Within r2SCAN shifted to the HSE06 gap + SOC, Aurivillius-phase Ta2Bi2BaO9 (No. 139) is found to have a photon energy at which the direct absorption coefficient reaches 1 μm⁻¹ of 3.61 eV, a theoretical absorption onset relative to the band gap of 0.53 eV, a photon energy at which the direct absorption coefficient reaches 10 μm⁻¹ of 4.25 eV, an α_dir(589 nm) of 0.00 per μm and an ideal solar cell efficiency for a 0.5 μm thick absorber with direct absorption only of 0.9 %.
Within r2SCAN + SOC, monoclinic ordered OsAs0.5P1.5 (No. 6) is found to have a spin splitting ΔE_VB of 190 meV and an energy separation of the spin-split conduction bands of 33 meV.
cubic Fe3NiSr4O12 (No. 229) was studied in r2SCAN+U, where its average volume per atom equals 11.3 Å3/atom.
Within r²SCAN, BaRh2Ga5 (Immm) is found to have an Im ε_inter at ħω = 3 eV of 7.4 and an Im ε_inter at ħω = 5 eV of 7.5.
BaYCl5 (C2/c) was studied in r2SCAN+rVV10, where its electron m* (∥ c) equals 0.80 m_e, its m_e* along b equals 4.4 m_e and its m_e* (⊥ bc) equals 5.7 m_e.
Within r²SCAN, Sc3ZrSn2 (P-4m2) is found to have a theoretical band gap with SOC of 0.00 eV.
Ca2ZrPt4Ga3 (P-4m2) was studied in r²SCAN, where its real part of the dielectric constant at a wavelength of 633 nm equals -5.2 and its ε″(633 nm) equals 16.
NaCuNpCl6 (P-31c) was studied in r2SCAN+U+rVV10, where its occupation n_3d per Cu atom equals 9.9, its normalized first moment of the occupied Cu 3d projected density of states about the VBM equals -1.01 eV, its occupation n_6d per Np atom equals 2.1, its occupation n_5f per Np atom equals 3.9, its normalized first moment of the occupied Np 5f projected density of states about the VBM equals -1.33 eV and its occupation n_3p per Cl atom equals 5.4.
tetragonal SnNi2Zr2 (No. 136) was studied in r²SCAN, where its plasma energy equals 2.39 eV, its √⟨v_F²⟩ equals 2.66 ×10⁵ m/s, its λ × ρ_0 equals 25.1 ×10⁻¹⁶ Ω m², its smallest principal plasma frequency equals 2.17 eV, its largest principal plasma frequency equals 2.78 eV and its best-axis ρλ equals 18.5 ×10⁻¹⁶ Ω m².
Within r²SCAN, tetragonal BiSn3Ni12 (No. 123) is found to have a plasma energy of 2.14 eV, a √⟨v_F²⟩ of 3.01 ×10⁵ m/s, a λ × ρ_0 of 33.8 ×10⁻¹⁶ Ω m², a smallest principal plasma frequency of 1.81 eV, a largest principal plasma frequency of 2.28 eV and a best-axis ρλ of 29.1 ×10⁻¹⁶ Ω m².
Within r2SCAN+rVV10, C12H8Br2N2O2Ru (Pc) is found to have an E_hull of 202 meV atom⁻¹, a crystal binding energy relative to isolated atoms of 5.26 eV atom⁻¹ and a ρ_calc of 2.28 g/cm^3.
Within r²SCAN, monoclinic TaTi2Mg3N6 (No. 12) is found to have a principal EFG component V_zz at the Ti site of -0.73 ×10²¹ V/m², an asymmetry parameter of the electric field gradient at Ti of 0.40, a Ti quadrupolar coupling constant C_Q (absolute value) of 4.33 MHz, a position of the highest-frequency peak in the titanium NQR spectrum of 0.913 MHz, a principal EFG component V_zz at the Ta site of -3.85 ×10²¹ V/m² and an asymmetry parameter of the electric field gradient at Ta of 0.94.